Simulation summary

indium gallium zinc oxide (space group P2/m), Se incorporated on the O sublattice, ordered rows of Ga and Zn, defect charge +3, electron spin 1/2, site: O (neighbours 1 Ga + 3 In, avg. 2.15 Å), symmetry ≈ C1; PBEsol on HSE06 geometries (remark: this charge is never the stable one); summed spin population Σρ(Ga): 0.02 electrons; summed spin population Σρ(In): 0.05 electrons; summed spin population Σρ(O): 0.50 electrons; summed spin population Σρ(Se): 0.42 electrons; summed spin population Σρ(Zn): 0.01 electrons